Computed values

Ca2BN in C2/m, monoclinic by r²SCAN+rVV10 -> compression modulus 45 GPa
Mg12Ba2Ge7 in P-3, trigonal by r2SCAN -> m_e* in the ab plane 0.68 m_e, electron effective mass along the c axis 0.40 m_e
SnZn4Pt3Sr2 in P-4m2, tetragonal by r2SCAN -> 11 component of the elastic stiffness tensor in Voigt notation 120 GPa, 12 component of the elastic stiffness tensor in Voigt notation 58.7 GPa, 13 component of the elastic stiffness tensor in Voigt notation 79.2 GPa, 33 component of the elastic stiffness tensor in Voigt notation 137 GPa, 44 component of the elastic stiffness tensor in Voigt notation 31.7 GPa, 66 component of the elastic stiffness tensor in Voigt notation 26.1 GPa
Pd6Y2P in Fm-3m, cubic by r2SCAN -> unscreened Drude plasma energy 3.63 eV, first (lowest) plasmon energy 10.69 eV, solar absorptivity of the opaque material 45 %, fraction of daylight transmitted by a 10-nm-thick film 32 %, average interband ε₂ between 800 and 2500 nm 38